Calculated properties

## Hf1 Mg1 Ni1 Pd1 (#35)
DFT (PBEsol) results
formation energy: -0.50 eV per atom

## Cu3 Ga4 Pt1 (#123)
r²SCAN+SOC results
formation energy: -0.09 eV per atom

## Al1 Nb1 O4 (#109)
AM05 results
formation energy: -2.86 eV per atom

## Mg4 O3 Te5 (#146)
rMS-RPBEl results
formation energy: -0.91 eV per atom

## PtNiSi (P3m1)
hybrid DFT (HSE06) results
formation energy: -0.62 eV per atom

## NaRhSe2 (R-3m)
hybrid DFT (HSE06) results
formation energy: -0.90 eV per atom

## chalcopyrite AgGaS2 (#122)
PBEsol+D3(BJ) results
formation energy: -0.58 eV per atom
lab value: formation enthalpy = -302.8 kJ/mol (298 K, EMF)

## W3Ru5 (P-6m2)
r²SCAN-L results
remark: doubtful: it includes the strain energy of another functional's geometry
formation energy: 0.10 eV per atom

## Ac4 S1 Se3 Te2 (#8)
DFT (PBEsol) results
formation energy: -1.91 eV per atom

## Ir3 Rh1 (#65)
PET-MAD-S 1.6 (machine-learned potential) results
formation energy: -0.01 eV per atom

## Ca1 Hf1 O6 Sc2 (#148)
DFT (PBEsol) results
formation energy: -3.46 eV per atom

## Hf2 Mo1 N2 V1 (#6)
revTPSS results
remark: doubtful: it includes the strain energy of another functional's geometry
formation energy: -0.97 eV per atom

## Ta3WO6 (R3)
DFT (LDA) results
remark: doubtful: it includes the strain energy of another functional's geometry
formation energy: -2.32 eV per atom

## Hf2 S2 Se4 Zr1 (#156)
HSE06+D3(BJ) results
formation energy: -1.65 eV per atom

## C1 N1 Nb2 (#51)
DFT (PBEsol) results
formation energy: -0.95 eV per atom

## Ag5 Cu2 (#12)
DFT (PBEsol) results
formation energy: 0.08 eV per atom